the reaction AlH2(iPr-amd)* → AlH2* + iPr-amd* on Cu(111), iPr-amd: N,N'-diisopropylacetamidinate
functional: rev-vdW-DF2
remark: this method missed its lab check; only an estimate, as no saddle converged
activation barrier from the adsorbed reactant: 1.93 eV
energy of the transition state relative to the gas-phase reactant: 0.15 eV

dissociative ionization of gaseous Ru(CO)₄(N₂) to Ru(CO)₄⁺ + N₂ + 2e⁻ by electron impact
functional: B2GP-PLYP-D3(BJ)//ωB97X-D3(BJ)
remark: not checked against measurements
thermochemical threshold energy at 0 K: 8.15 eV

monoclinic hafnium(IV) oxide, nearest-neighbor Sn_{Hf}–V_{O} pair, charge +1, spin 1/2, on the O site with 3 Hf at a mean 2.08 Å, about C1 symmetry, nucleus: O with 3 Hf at 2.14 to 2.21 Å and 1 Sn at 2.18 Å, 2.18 Å from the atom with the most spin
functional: HSE06
remark: this charge is never the stable one
isotropic ¹⁷O hyperfine coupling a: -67.4 MHz
axial ¹⁷O hyperfine coupling b (A∥ = a + 2b): -13.8 MHz
quadrupole coupling eQVzz/h of ¹⁷O: -2.35 MHz
field-gradient asymmetry η: 0.28
net spin on the atom (in its Voronoi cell): 0.092 electrons
net s spin on the atom (in its PAW sphere): 0.008 electrons

OH-terminated amorphous Al₂O₃ (7.2 OH nm⁻²), WCl5 adsorbed on a full inhibitor layer of acetic acid (bound by AcOH + OH* → C2H3O2* + H2O; 5.4 per nm²), supercell area of 1.11 nm²
functional: HSE06-D3(BJ)//r2SCAN+rVV10
remark: not checked against measurements; one patch of a glass that a learned potential made; the reference layer relaxed to a lower form; the slab has a lower form
molecular adsorption energy (negative if bound): -1.43 eV